aqueous H2O2/HCl oxidation of the edge SiHF-Si bond on an H-terminated Si10 cage representing Si(100), 3 extra explicit H2O, preassociated etchant at 1 mol/L, concerted oxidation by ωB97M-V/SMD//B3LYP-D4 (remark: this method missed its lab check) -> gas-phase electronic part of the Gibbs energy barrier at 25 °C 80.9 kJ/mol, continuum solvation part of the Gibbs energy barrier at 25 °C -53.5 kJ/mol, zero-point part of the Gibbs energy barrier at 25 °C -0.8 kJ/mol, thermal enthalpy part of the Gibbs energy barrier at 25 °C -0.3 kJ/mol, entropic (-TΔS) part of the Gibbs energy barrier at 25 °C 58.9 kJ/mol
Zr–O bond cleavage in Zr(OH)F2-OZr(OH)3 (a cluster model of ZrO2) by H2O2 in aqueous solution with the reagent's O–O bond left intact, plus 3 explicit H2O, etchant conc. 1 M, route beginning with attachment of the incoming group to the metal by ωB97M-V/SMD//B3LYP-D4 (remark: this method missed its lab check; the metal has fewer neighbors than in many solids, so may react far more easily than its film; the metal may hold too few waters; ωB97M-V's barriers on metals are below measured ones; forms with a further bridge, which can be much lower, were left out) -> gas-phase electronic part of the Gibbs energy barrier at 25 °C 114.6 kJ/mol, continuum solvation part of the Gibbs energy barrier at 25 °C -53.7 kJ/mol, zero-point part of the Gibbs energy barrier at 25 °C 1.5 kJ/mol, thermal enthalpy part of the Gibbs energy barrier at 25 °C -3.9 kJ/mol, entropic (-TΔS) part of the Gibbs energy barrier at 25 °C 7.7 kJ/mol
Si-N hydrolysis in Si(OSiH3)(NH2)2-NHSiH3 (SiON cluster model, aqueous, NH3-assisted), with 3 extra explicit water molecules and 1 M etchant, via an associative route by ωB97M-V/SMD//B3LYP-D4 (remark: this method missed its lab check; probably overstates the barrier, as another protonated group would leave first; ωB97M-V's Si-N barriers are far below those from measured etch rates) -> gas-phase electronic part of the Gibbs energy barrier at 25 °C 73.7 kJ/mol, continuum solvation part of the Gibbs energy barrier at 25 °C -19.1 kJ/mol, zero-point part of the Gibbs energy barrier at 25 °C -6.9 kJ/mol, thermal enthalpy part of the Gibbs energy barrier at 25 °C -4.7 kJ/mol, entropic (-TΔS) part of the Gibbs energy barrier at 25 °C 10.6 kJ/mol
aqueous-phase silicon–oxygen bond scission by OH⁻ in silicon oxynitride modeled as the Si(OSiH3)2(NH2)-OSiH3 cluster, with 3 extra explicit water molecules and 1 M etchant, via an associative route by ωB97M-V/SMD//B3LYP-D4 (remark: this method missed its lab check; probably overstates the barrier, as another protonated group would leave first) -> gas-phase electronic part of the Gibbs energy barrier at 25 °C -11.3 kJ/mol, zero-point part of the Gibbs energy barrier at 25 °C -4.7 kJ/mol, thermal enthalpy part of the Gibbs energy barrier at 25 °C -2.9 kJ/mol, entropic (-TΔS) part of the Gibbs energy barrier at 25 °C 5.1 kJ/mol
the aqueous cleavage of the Si-H bond of Si(GeH3)3-H (a cluster model of SiGe) by acid hydrolysis with H3O⁺, 3 further explicit waters, etchant at 1 mol/L, direct path with no adduct by ωB97M-V/SMD//B3LYP-D4 (remark: this method missed its lab check; probably too high, as the hydronium must stay beside the bond) -> gas-phase electronic part of the Gibbs energy barrier at 25 °C 82.9 kJ/mol, continuum solvation part of the Gibbs energy barrier at 25 °C 2.6 kJ/mol, zero-point part of the Gibbs energy barrier at 25 °C -0.2 kJ/mol, thermal enthalpy part of the Gibbs energy barrier at 25 °C -0.7 kJ/mol, entropic (-TΔS) part of the Gibbs energy barrier at 25 °C 56.5 kJ/mol
cleavage of the Sc–N bond by HCl in water for the ScF2(H2O)-NHSc(OH)2(H2O) cluster model of ScN, 3 more waters included explicitly, 1 mol dm⁻³ etchant with its components already associated, metal first takes up the new ligand by ωB97M-V/SMD//B3LYP-D4 (remark: this method missed its lab check; the metal has fewer neighbors than in many solids, so may react far more easily than its film; the metal may hold too few waters; ωB97M-V's barriers on metals are below measured ones; forms with a further bridge, which can be much lower, were left out) -> gas-phase electronic part of the Gibbs energy barrier at 25 °C 57.9 kJ/mol, continuum solvation part of the Gibbs energy barrier at 25 °C -0.2 kJ/mol, zero-point part of the Gibbs energy barrier at 25 °C -3.2 kJ/mol, thermal enthalpy part of the Gibbs energy barrier at 25 °C -4.2 kJ/mol, entropic (-TΔS) part of the Gibbs energy barrier at 25 °C 9.2 kJ/mol
F⁻-induced Si–Si bond scission in the silicon model cluster Si(OH)3–SiH(SiH3)2 in water, with 3 extra explicit water molecules and 1 M etchant, via an associative route by ωB97M-V/SMD//B3LYP-D4 (remark: this method missed its lab check) -> gas-phase electronic part of the Gibbs energy barrier at 25 °C -130.7 kJ/mol, continuum solvation part of the Gibbs energy barrier at 25 °C 86.6 kJ/mol, zero-point part of the Gibbs energy barrier at 25 °C 18.4 kJ/mol, thermal enthalpy part of the Gibbs energy barrier at 25 °C -6.0 kJ/mol, entropic (-TΔS) part of the Gibbs energy barrier at 25 °C 69.0 kJ/mol
Si-O hydrolysis in Si(NH2)2(OH)-OSiH3 (SiON cluster model, aqueous, H3PO4-assisted), with 3 extra explicit water molecules and 1 M etchant, via an associative route by ωB97M-V/SMD//B3LYP-D4 (remark: this method missed its lab check; probably overstates the barrier, as another protonated group would leave first) -> gas-phase electronic part of the Gibbs energy barrier at 25 °C 73.8 kJ/mol, continuum solvation part of the Gibbs energy barrier at 25 °C -23.3 kJ/mol, zero-point part of the Gibbs energy barrier at 25 °C 2.7 kJ/mol, thermal enthalpy part of the Gibbs energy barrier at 25 °C -1.0 kJ/mol, entropic (-TΔS) part of the Gibbs energy barrier at 25 °C 1.0 kJ/mol
Si–Si bond scission in Si(OH)3-Si(GeH3)3 (SiGe cluster model) by aqueous F⁻, with 3 extra explicit water molecules and 1 M etchant, via an associative route by ωB97M-V/SMD//B3LYP-D4 (remark: this method missed its lab check) -> gas-phase electronic part of the Gibbs energy barrier at 25 °C -140.3 kJ/mol, continuum solvation part of the Gibbs energy barrier at 25 °C 94.5 kJ/mol, zero-point part of the Gibbs energy barrier at 25 °C 19.3 kJ/mol, thermal enthalpy part of the Gibbs energy barrier at 25 °C -7.1 kJ/mol, entropic (-TΔS) part of the Gibbs energy barrier at 25 °C 74.0 kJ/mol
the aqueous cleavage of the Si-O bond of Si(NH2)(OH)2-OSiH3 (a cluster model of silicon oxynitride) by H2F3⁻, 3 further explicit waters, etchant at 1 mol/L, associative path by ωB97M-V/SMD//B3LYP-D4 (remark: this method missed its lab check; probably overstates the barrier, as another protonated group would leave first) -> gas-phase electronic part of the Gibbs energy barrier at 25 °C 18.4 kJ/mol, continuum solvation part of the Gibbs energy barrier at 25 °C 20.8 kJ/mol, zero-point part of the Gibbs energy barrier at 25 °C -1.7 kJ/mol, thermal enthalpy part of the Gibbs energy barrier at 25 °C -2.1 kJ/mol, entropic (-TΔS) part of the Gibbs energy barrier at 25 °C 4.6 kJ/mol
Si–Si bond oxidation in SiH2(SiH3)-SiH3 (Si cluster model) by aqueous HO2⁻, extra explicit H2O: 6, etchant: 1 mol/L, reaction type: multistep oxidation by ωB97M-V/SMD//B3LYP-D4 (remark: this method missed its lab check) -> gas-phase electronic part of the Gibbs energy barrier at 25 °C -51.4 kJ/mol, continuum solvation part of the Gibbs energy barrier at 25 °C 55.0 kJ/mol, zero-point part of the Gibbs energy barrier at 25 °C 5.6 kJ/mol, thermal enthalpy part of the Gibbs energy barrier at 25 °C 2.9 kJ/mol, entropic (-TΔS) part of the Gibbs energy barrier at 25 °C 46.0 kJ/mol
Si–N bond scission by NH4⁺/HF2⁻ in water for the Si(NHSiH3)(NH2)2-NHSiH3 cluster model of silicon nitride, extra explicit H2O: 3, etchant: 1 mol/L, preassociated, mechanism: associative by ωB97M-V/SMD//B3LYP-D4 (remark: this method missed its lab check; probably overstates the barrier, as another protonated group would leave first; ωB97M-V's Si-N barriers are far below those from measured etch rates) -> gas-phase electronic part of the Gibbs energy barrier at 25 °C 51.3 kJ/mol, continuum solvation part of the Gibbs energy barrier at 25 °C 4.7 kJ/mol, zero-point part of the Gibbs energy barrier at 25 °C -8.8 kJ/mol, thermal enthalpy part of the Gibbs energy barrier at 25 °C 0.4 kJ/mol, entropic (-TΔS) part of the Gibbs energy barrier at 25 °C -1.4 kJ/mol
the aqueous cleavage of the Ti-O bond of Ti(OSiH3)2(OH)-OSiH3 (a cluster model of a silicate of Ti) by OH⁻, 3 further explicit waters, etchant at 1 mol/L, hydrolysis by ωB97M-V/SMD//B3LYP-D4 (remark: this method missed its lab check; the metal has fewer neighbors than in many solids, so may react far more easily than its film; the metal may hold too few waters; ωB97M-V's barriers on metals are below measured ones; forms with a further bridge, which can be much lower, were left out) -> gas-phase electronic part of the Gibbs energy barrier at 25 °C 8.0 kJ/mol, continuum solvation part of the Gibbs energy barrier at 25 °C 24.2 kJ/mol, zero-point part of the Gibbs energy barrier at 25 °C -5.2 kJ/mol, thermal enthalpy part of the Gibbs energy barrier at 25 °C -1.9 kJ/mol, entropic (-TΔS) part of the Gibbs energy barrier at 25 °C 5.0 kJ/mol
aqueous B(OH)2-OSi(OH)3 + H2O reaction (B-O cleavage, borosilicate glass cluster model), etchant at 1 mol/L, no additional explicit waters, direct adduct-free path by ωB97M-V/SMD//B3LYP-D4 (remark: this method missed its lab check) -> gas-phase electronic part of the Gibbs energy barrier at 25 °C 135.9 kJ/mol, continuum solvation part of the Gibbs energy barrier at 25 °C -33.2 kJ/mol, zero-point part of the Gibbs energy barrier at 25 °C 9.0 kJ/mol, thermal enthalpy part of the Gibbs energy barrier at 25 °C -5.0 kJ/mol, entropic (-TΔS) part of the Gibbs energy barrier at 25 °C 33.6 kJ/mol
cleavage of the Ga–P bond by H3PO4 in water for the Ga(OH)2(H2O)-PH2 cluster model of GaP, plus 4 explicit H2O, etchant conc. 1 M, route beginning with attachment of the incoming group to the metal by ωB97M-V/SMD//B3LYP-D4 (remark: this method missed its lab check; the metal has fewer neighbors than in many solids, so may react far more easily than its film; the metal may hold too few waters; ωB97M-V's barriers on metals are below measured ones) -> gas-phase electronic part of the Gibbs energy barrier at 25 °C 102.3 kJ/mol, continuum solvation part of the Gibbs energy barrier at 25 °C -31.9 kJ/mol, zero-point part of the Gibbs energy barrier at 25 °C -7.8 kJ/mol, thermal enthalpy part of the Gibbs energy barrier at 25 °C -1.6 kJ/mol, entropic (-TΔS) part of the Gibbs energy barrier at 25 °C 5.0 kJ/mol
the aqueous cleavage of the Si-Br bond of Si(SiH3)3-Br (a cluster model of silicon after a halogen's etch) by HF2⁻, 3 further explicit waters, etchant at 1 mol/L, associative path by ωB97M-V/SMD//B3LYP-D4 (remark: this method missed its lab check; rough, as its top isn't a saddle) -> gas-phase electronic part of the Gibbs energy barrier at 25 °C -103.5 kJ/mol, continuum solvation part of the Gibbs energy barrier at 25 °C 62.1 kJ/mol, zero-point part of the Gibbs energy barrier at 25 °C 7.3 kJ/mol, thermal enthalpy part of the Gibbs energy barrier at 25 °C 2.8 kJ/mol, entropic (-TΔS) part of the Gibbs energy barrier at 25 °C 47.8 kJ/mol